DFT results

[r2SCAN + harmonic transition-state theory] Si DB (back-bond neighbors: 1 Ge, 1 O, 1 Si) near the SiO2/strained Si0.5Ge0.5(001) interface (in-plane lattice constant of Si), 0.7 Å into the Si0.5Ge0.5 from interface 2, total charge 0, reaction: Si-H + H′2 → Si-H′ + HH′ (remark: one path at one site in one model; the reactants have a lower arrangement; only H's modes are counted; no tunnelling; the same calculation in HSE06 missed its lab check): kinetic isotope effect on the forward rate, hydrogen over deuterium (at 125 °C) = 2.9, kinetic isotope effect on the forward rate, hydrogen over deuterium (at 400 °C) = 2.4